Simulation summary

Ca4MgTe5 (Immm), +1% biaxial strain in the (001) plane
functional: GGA-PBEsol
lowest ω_opt(Γ) (< 0 if imaginary): 16.76 1/cm
one-third of the trace of the high-frequency dielectric tensor: 7.202
directionally averaged long-wavelength refractive index: 2.684

trigonal OsV2 (P-3m1, #164), with the lattice vectors of Nb2Os
functional: HSE
lowest ω_opt(Γ) (< 0 if imaginary): 60.09 1/cm

Ca2Pd4SiGeSb2 (Amm2)
functional: r²SCAN
lowest ω_opt(Γ) (< 0 if imaginary): 45.65 1/cm

tetragonal AlNi2 (I4/mcm, #140), under 8 GPa pressure
functional: GGA-PBEsol
lowest ω_opt(Γ) (< 0 if imaginary): -66.37 1/cm

tetragonal AuLa2LiO2Te2 (P-4m2, #115), (001) in-plane biaxial strain of +0.75%
functional: r²SCAN+D3(BJ)
lowest ω_opt(Γ) (< 0 if imaginary): 33.13 1/cm
one-third of the trace of the high-frequency dielectric tensor: 7.681
directionally averaged long-wavelength refractive index: 2.772

Mn3Al (Fm-3m)
functional: r²SCAN
remark: not the ground state; doubtful
lowest ω_opt(Γ) (< 0 if imaginary): 210.7 1/cm

tetragonal BGa3P4 (P-4m2, #115), (001) in-plane biaxial strain of +2.25%
functional: r²SCAN
lowest ω_opt(Γ) (< 0 if imaginary): 96.79 1/cm

tetragonal CsMg4Sb3 (P4/mmm, #123), under 2 GPa pressure
functional: HSE
lowest ω_opt(Γ) (< 0 if imaginary): 51.13 1/cm

VAu3 (I4/mmm)
functional: optPBE-vdW
remark: not the ground state
lowest ω_opt(Γ) (< 0 if imaginary): 81.61 1/cm

orthorhombic Ga3Hf2Zr (Cmmm, #65), +2.25% biaxial strain in (001), no Poisson relaxation
functional: MACE-MPA-0 (machine-learned potential)
lowest ω_opt(Γ) (< 0 if imaginary): 74.67 1/cm

tetragonal CoTi2 (I4/mmm, #139), under 4 GPa pressure
functional: r²SCAN
lowest ω_opt(Γ) (< 0 if imaginary): 218.6 1/cm

MgZn4STe4 (I-4)
functional: GGA-PBEsol
lowest ω_opt(Γ) (< 0 if imaginary): 60.83 1/cm
one-third of the trace of the high-frequency dielectric tensor: 7.912
directionally averaged long-wavelength refractive index: 2.813
extraordinary minus ordinary refractive index: -0.015